Calculated properties

| Crystal | Case | Functional | Remark | Energy difference between interstitial N and the most stable state of N there [eV] |
|---|---|---|---|---|
| N diffusion along the coincidence interface of Ru(0001) with Ti(0001) | 16:13 coincidence cell, rotation angle 13.9°, Ti strained by 2.2% and 2.2% | RPBE | the same calculation in r2SCAN missed its lab check; an idealized interface; the defect probably lies lower away from the interface | 0.00 |